{"formula": "α-cristobalite SiO2(101) with 4.9 Q³ silanols/nm²", "case": "N atom (in C9H22N3, which has no bond to the surface; bonded to H and 2 C) of reacted N,N'-diisopropyl-N'',N''-dimethylguanidine (turned into C9H22N3 (with H from the slab, with no bond to the surface)), surface coverage 0.61 nm⁻²", "xc": "HSE06 ΔSCF on r²SCAN+rVV10 geometries", "remark": "not checked against measurements; other products may be lower", "core-level N 1s binding-energy shift (relative to N bonded to H and 2 C in gaseous Hguan) [eV]": 1.33}
{"formula": "β-Si3N4(0001) slab terminated by 6.0 NH2 and 6.0 NH per square nanometer of surface", "case": "N atom (in F4H2NW; bonded to 2 H and W) of the adsorbed product of the step N-WF5* + NH3 → N-WF4(NH2)* + HF (earlier: WF6 binds at N-H and loses F as HF), surface coverage 0.67 nm⁻²", "xc": "PBEsol ΔSCF on r²SCAN+rVV10 geometries", "remark": "not checked against measurements; the product may have lower forms", "N 1s BE shift from N with 3 bonded H neighbors in NH3 vapor [eV]": -3.41}
{"formula": "GaN(0001) with a 3:4 ratio of adsorbed F to top-layer Ga", "case": "surface N atom (bonded to 4 Ga; 2.3 Å below the surface's top heavy atom; one of 7 alike)", "xc": "r²SCAN ΔSCF on r²SCAN+rVV10 geometries", "remark": "its lab check passed, but had no case like this; the slab has an unscreened polarization field; the slab's own field lowers the top's lines by roughly 0.2 eV against the substrate's", "EB(N 1s) − EB(substrate N 1s) [eV]": 0.05, "ΔBE_initial(N 1s) vs. substrate peak [eV]": 0.07}
{"formula": "Ru(0001) surface with a 1/4 ML p(2×2) oxygen adlayer in hcp hollow sites", "case": "N atom (bonded to N and O) of intact adsorbed N2O, surface coverage 0.99 nm⁻²", "xc": "PBEsol ΔSCF on r²SCAN+rVV10 geometries", "remark": "not checked against measurements; at best metastable, as a reacted form is lower", "core-level N 1s binding-energy shift (relative to N bonded to N and O in gaseous N2O, after adding the adsorbate-free surface's work function) [eV]": -4.40}
{"formula": "amorphous Al2O3 with 7.2 OH groups/nm²", "case": "N atom (bonded to H, and to O and 2 Al of the surface) of intact adsorbed NH, surface coverage 0.90 nm⁻²", "xc": "r²SCAN ΔSCF on r²SCAN+rVV10 geometries", "remark": "not checked against measurements; one small patch, and a learned potential made the glass; the surface is metastable, as it has a lower form; at best metastable, as a reacted form is lower; a bond of the surface opens", "N 1s BE shift from N with 3 bonded H neighbors in NH3 vapor [eV]": -0.85, "N 1s initial-state shift vs. N bound to 3 H in NH3(g) [eV]": 1.53, "final-state contribution to the N 1s core-level shift relative to N bonded to 3 H in gas-phase NH3 [eV]": -2.38}
{"formula": "SiO2 on Si3N4", "case": "N atom (bonded to 3 Si at 1.68 to 1.76 Å; 3.8 Å from the defect's centre; 3.7 Å into the amorphous Si3N4 from the interface) at a Si dangling bond (backed by two N and one O) (charge -1; 0.2 Å into the amorphous Si3N4 from the interface) in a stack", "xc": "PBEsol ΔSCF on HSE06 geometries", "remark": "atoms' shifts narrowly missed their lab check; one small model of the interface", "N 1s core-level shift with respect to the mean binding energy in the interior of a-Si3N4 without the defect [eV]": -0.47, "nitrogen 1s chemical shift excluding final-state screening, referred to the average photoemission line inside the amorphous Si3N4 film without the defect [eV]": -0.60, "final-state contribution to the N 1s core-level shift relative to the mean line inside defect-free amorphous Si3N4 [eV]": 0.13}
{"formula": "hydroxylated monoclinic HfO2 (-111) facet with 2.3 terminal OH and 2.3 μ-OH groups per nm²", "case": "N atom (in C6H18HfN3O3; bonded to 2 C and Hf, and to Hf of the surface; one of 2 alike) of the adsorbed product of the step O-Hf(NMe2)3* + O3 → O-Hf(NMe2)2(NMeCH2-OOOH)* (earlier: Hf(NMe2)4 binds at O-H and loses NMe2 as HNMe2), surface coverage 0.76 nm⁻²", "xc": "PBEsol ΔSCF on r²SCAN+rVV10 geometries", "remark": "not checked against measurements; the product may have lower forms", "N 1s XPS chemical shift vs. N bonded to 2 C and one Hf in gaseous tetrakis(dimethylamido)hafnium [eV]": 0.09}